DFT results

Crystal & Case & Theory & Result \\
\hline
aqueous-phase [Fe(C$_{2}$H$_{5}$O$_{7}$P$_{2}$)(OH)(H$_{2}$O)$_{3}$]− & octahedral, sextet, ligand bound by 2 phosphoryl O, protonated at alcohol O and phosphoryl O; ligand, in any protonation state: 1-hydroxyethane-1,1-diphosphonate & ωB97M-V/SMD//B3LYP-D4 with no outer waters & lowest Wiberg bond order from Fe to the ligand's phosphoryl O 0.34; highest Wiberg bond order from Fe to the ligand's phosphoryl O 0.38; Wiberg bond order of the Fe–hydroxide bond 0.56; Fe–OH2 Wiberg bond index 0.16 \\
aqueous [Fe(C$_{2}$H$_{4}$O$_{7}$P$_{2}$)(H$_{2}$O)$_{4}$]²⁻ ion & octahedral, quintet, ligand bound by 2 phosphoryl O, protonated at alcohol O; ligand, in any protonation state: 1-hydroxyethane-1,1-diphosphonate & ωB97M-V/SMD//B3LYP-D4 with no outer waters & lowest Wiberg bond order from Fe to the ligand's phosphoryl O 0.19; highest Wiberg bond order from Fe to the ligand's phosphoryl O 0.27; lowest Fe–OH2 Wiberg bond index 0.13; max. WBI(Fe–OH2) 0.14 \\